compound	symmetry	case	theory	result
SrPdMg	P-6m2	on the lattice of SrPdIn	HSE06 hybrid DFT	DOS within ~0.2 eV of EF 0.368 states/eV per atom; Fermi-surface average of vF 8.043 10⁵ m/s
MgScTiCSn	Pmmm, #47	under uniaxial strain of +1.5% in the [010] direction	HSE03	DOS within ~0.2 eV of EF 0.450 states/eV per atom; strain energy Es 2.057 meV/atom; uniaxial normal stress (compression negative) 2.601 GPa
Y2IrNi3 intermetallic	R-3m, #166	fixed Sc2IrNi3 cell	LDA (VWN)	DOS within ~0.2 eV of EF 0.832 states/eV per atom
LaZrN2	R-3m	-	HSE06 hybrid DFT	DOS within ~0.2 eV of EF 0.225 states/eV per atom; Fermi-surface average of vF 8.393 10⁵ m/s